1. carbon (C) (No. 227), defect pair of substitutional beryllium and a carbon vacancy (Be_{C}–V_{C}), charge +1, spin 1/2, about Cs symmetry, nucleus: C with 3 C at 1.51 to 1.53 Å and 1 Be at 1.95 Å, 2.67 Å from the atom with the most spin, mean of 2 alike: DD-PBE0 on HSE06 geometries (remark: may not be the lowest state of this charge) ¹³C Fermi contact term a 21.1 MHz, dipolar ¹³C hyperfine coupling constant T (A∥ = a_iso + 2T) 5.46 MHz, spin density integrated over the atom's Voronoi cell 0.048 electrons